1. scandium manganese sulfide Sc2MnS4 (Fd-3m, No. 227), Sc_Mn^0 defect, 28-atom host supercell: r2SCAN (remark: not the ground state) mean outward NN displacement Δr around the defect 0.024 Å, maximum change in position of a host atom 0.050 Å
2. Ga3TeSeS (Cm), sheet, 1 layer: HSE06+D3 energy of cleavage 0.18 J/m²
3. Sr2AsCl (R-3m, No. 166), (11-20) facet, 8.9 Å thick film: HISS theoretical energy band gap 1.71 eV
4. magnesium titanium oxide MgTi2O4 (R3m, No. 160): r2SCAN N(E) within ~0.4 eV of EF 0.409 states/eV per atom